Q: What does PBEsol give for Au₂ZnSiSe₄ (space group Pmn2₁, No. 31) (uniaxially strained by -2% along [001])?
A: The calculated Eg is 0.69 eV.

Task: estimate the HSE06 result for SrRhO₆I (space group P312, No. 149) (remark: doubtful: two programs disagree under PBEsol).
Answer: calculated Eg 3.66 eV

Task: estimate the PBEsol result for SrPbTeO₆ (space group P312, No. 149) (in the unit cell of SrSnTeO₆).
Answer: bulk modulus B 108 GPa

Q: What does PBEsol give for Ir₂CoPdSi₂ (space group P3m1, No. 156) ((0001) in-plane biaxial strain of -1%)?
A: The net magnetic moment μ is 0.12 μB per atom.